{"formula": "Mo2 S5 Se1 Sn1", "sg": "Cm, No. 8", "xc": "r²SCAN+rVV10", "minimum distance from Mo to its nearest neighbors [Å]": 2.371, "maximum distance from Mo to its first-shell neighbors [Å]": 2.796}